First-principles data

Compound & Case & Functional & Remark & ω$_{harm}$ [1/cm] \\
\hline
OH-terminated α-cristobalite SiO$_2$(101) with 4.9 single Si-OH groups per nm² & band of the bend of SH bonded to Hf (one mode per cell) at the reacting site after the step O-HfI3* + H2S → O-HfI2(SH)* + HI (earlier: HfI4 binds at O-H and loses I as HI), 1.6 nm² cell & rev-vdW-DF2 & such values missed their lab check in r2SCAN+rVV10; the product may have lower forms & 593 \\